First-principles data

| compound | symmetry | case | functional | remark | relative energy ΔE (FM start = 0) [meV per Fe atom] |
|---|---|---|---|---|---|
| Fe1 Ir1 Zr2 | P4/mmm | 120° spin-spiral state | LDA | doubtful | 18.49 |
| wurtz-stannite Cu₂FeSiS₄ | - | up-up-down-down spin configuration | TM | doubtful | -27.63 |
| D019 Fe₃Ga | - | up-up-down magnetic order | r²SCAN | doubtful | 344.8 |
| Fe1 La1 O3 | R3̄c | up-up-down-down spin configuration | r²SCAN | doubtful | -188.6 |
| Ba1 Fe2 O6 Sr1 | P4/mmm | 120° spin-spiral state | WC | doubtful | 35.52 |
| Fe₂AlB₂ MAB phase | - | 120° spin-spiral state | GGA-PBEsol | doubtful | 47.73 |
| Fe1 Ge2 Nb1 | Pmmn | 90° spin-spiral state | GGA-PBEsol | doubtful | 98.62 |
| TiFe2In | P4/mmm | spins up-down-up-down | AM05 | doubtful: it includes the strain energy of another functional's geometry | 7.235 |